Calculated properties

Compound & Case & Theory & Remark & Lower limit of log10 of the uptake-rate ratio Ru(0001)/ZrO2 at 150 °C & Lower limit of log10 of the uptake-rate ratio Ru(0001)/ZrO2 at 250 °C & Lower limit of log10 of the uptake-rate ratio Ru(0001)/ZrO2 at 350 °C & Upper bound for the uptake rate on Ru(0001) relative to that on ZrO2, as log10, at 150 °C & Upper bound for the uptake rate on Ru(0001) relative to that on ZrO2, as log10, at 250 °C & Upper bound for the uptake rate on Ru(0001) relative to that on ZrO2, as log10, at 350 °C \\
\hline
bare Ru(0001) versus hydroxylated monoclinic ZrO2(-111), with 4.5 bridging OH per nm² & initial uptake of tricarbonyl(trimethylenemethane)ruthenium after the inhibitor butanal (100 Pa; a full layer wherever it stays), precursor at 10 Pa & transition-state theory on rev-vdW-DF2//r2SCAN+rVV10 (no better than guessing on published processes) & this method missed its lab check on sticking probabilities; first steps on ideal surfaces, not a film's selectivity; the limits are for a further step that takes 1 s or no time; this approach missed its lab check on selectivity; uptake on Ru(0001) may be too high; uptake on ZrO2 is rough & -4.8 & -3.9 & -3.3 & 0.9 & 3.1 & 2.6 \\